DFT results

With DFT (PBEsol), we obtain for trigonal titanium niobium aluminum carbide Ti3Nb3Al2C4 (P3m1, no. 156) (+1% biaxial strain parallel to (0001)) a strain normal to the (0001) plane of -0.721 %. With DFT (PBEsol), we obtain for Sc2GaAlO6 (R3) (+1.5% biaxial strain in the (0001) plane) a strain normal to the (0001) plane of -1.185 %.